First-principles data

r2SCAN+rVV10//rev-vdW-DF2 run on SiH₄* on Ni/Si-terminated NiSi(111) (remark: the same calculation in rev-vdW-DF2 missed its lab check on binding energies) finished: adsorption free energy in the harmonic approximation at 200 °C and 10 Pa = 0.66 eV, adsorption free energy in the harmonic approximation at 300 °C and 10 Pa = 0.84 eV, adsorption free energy in the harmonic approximation at 400 °C and 10 Pa = 1.02 eV
r2SCAN+rVV10//rev-vdW-DF2 run on NHNH/Ru(101̄5) adsorption system (remark: the same calculation in rev-vdW-DF2 missed its lab check on binding energies) finished: adsorption free energy in the harmonic approximation at 200 °C and 10 Pa = -2.14 eV, adsorption free energy in the harmonic approximation at 300 °C and 10 Pa = -1.86 eV, adsorption free energy in the harmonic approximation at 400 °C and 10 Pa = -1.60 eV
rev-vdW-DF2 run on CpH adsorbed on Mo/Si-terminated tetragonal MoSi2(110) (remark: this method missed its lab check on binding energies) finished: adsorption free energy in the harmonic approximation at 200 °C and 10 Pa = -0.37 eV, adsorption free energy in the harmonic approximation at 300 °C and 10 Pa = -0.08 eV, adsorption free energy in the harmonic approximation at 400 °C and 10 Pa = 0.21 eV
RPBE//rev-vdW-DF2 run on AlI₃/Cu(111) adsorption system (remark: the same calculation in rev-vdW-DF2 missed its lab check on binding energies) finished: adsorption free energy in the harmonic approximation at 200 °C and 10 Pa = 0.35 eV, adsorption free energy in the harmonic approximation at 300 °C and 10 Pa = 0.61 eV, adsorption free energy in the harmonic approximation at 400 °C and 10 Pa = 0.86 eV
r2SCAN+rVV10//rev-vdW-DF2 run on CH₃CH(CH₃)NH₂ on the Al-terminated (001) surface of θ-phase CuAl₂ (remark: the same calculation in rev-vdW-DF2 missed its lab check on binding energies) finished: adsorption free energy in the harmonic approximation at 200 °C and 10 Pa = 0.03 eV, adsorption free energy in the harmonic approximation at 300 °C and 10 Pa = 0.29 eV, adsorption free energy in the harmonic approximation at 400 °C and 10 Pa = 0.54 eV
rev-vdW-DF2 run on CH₃F on MnP-type RhSi(011), Si-terminated, in the b < a < c axis setting (remark: this method missed its lab check on binding energies) finished: adsorption free energy in the harmonic approximation at 200 °C and 10 Pa = 0.72 eV, adsorption free energy in the harmonic approximation at 300 °C and 10 Pa = 0.92 eV, adsorption free energy in the harmonic approximation at 400 °C and 10 Pa = 1.11 eV
RPBE//rev-vdW-DF2 run on NiCl₂* on Al/Ni-terminated NiAl(110) (remark: the same calculation in rev-vdW-DF2 missed its lab check on binding energies) finished: adsorption free energy in the harmonic approximation at 200 °C and 10 Pa = -0.73 eV, adsorption free energy in the harmonic approximation at 300 °C and 10 Pa = -0.48 eV, adsorption free energy in the harmonic approximation at 400 °C and 10 Pa = -0.23 eV
r2SCAN+rVV10//rev-vdW-DF2 run on H2O adsorbed on Si-terminated HfSi(210) (axes b < c < a) (remark: the same calculation in rev-vdW-DF2 missed its lab check on binding energies) finished: adsorption free energy in the harmonic approximation at 200 °C and 10 Pa = 0.00 eV, adsorption free energy in the harmonic approximation at 300 °C and 10 Pa = 0.21 eV, adsorption free energy in the harmonic approximation at 400 °C and 10 Pa = 0.42 eV
optB88-vdW//rev-vdW-DF2 run on Al(C₂H₅)I₂* on Al/Sc-terminated Al₃Sc(111) (remark: the same calculation in rev-vdW-DF2 missed its lab check on binding energies; some starts fell apart, so it may be short-lived) finished: adsorption free energy in the harmonic approximation at 200 °C and 10 Pa = -0.99 eV, adsorption free energy in the harmonic approximation at 300 °C and 10 Pa = -0.71 eV, adsorption free energy in the harmonic approximation at 400 °C and 10 Pa = -0.43 eV
optB88-vdW//rev-vdW-DF2 run on CH₃C(CH₂)OH/Mo(110) adsorption system (remark: the same calculation in rev-vdW-DF2 missed its lab check on binding energies) finished: adsorption free energy in the harmonic approximation at 200 °C and 10 Pa = -0.50 eV, adsorption free energy in the harmonic approximation at 300 °C and 10 Pa = -0.21 eV, adsorption free energy in the harmonic approximation at 400 °C and 10 Pa = 0.07 eV
RPBE//rev-vdW-DF2 run on CH3NCH2 adsorbed on Si-terminated ZrSi2(021) (axes c < a < b) (remark: the same calculation in rev-vdW-DF2 missed its lab check on binding energies) finished: adsorption free energy in the harmonic approximation at 200 °C and 10 Pa = 0.59 eV, adsorption free energy in the harmonic approximation at 300 °C and 10 Pa = 0.87 eV, adsorption free energy in the harmonic approximation at 400 °C and 10 Pa = 1.15 eV
rev-vdW-DF2 run on AlHF2 adsorbed on Al-terminated Al3Ti(110) (remark: this method missed its lab check on binding energies) finished: adsorption free energy in the harmonic approximation at 200 °C and 10 Pa = -0.56 eV, adsorption free energy in the harmonic approximation at 300 °C and 10 Pa = -0.30 eV, adsorption free energy in the harmonic approximation at 400 °C and 10 Pa = -0.04 eV